PET-OMat-S (machine-learned potential) predicts that the (100) MnPt₂Ta surface (I4/mmm) (7.7-Å-thick slab) has a surface energy σ of 2.26 J/m2.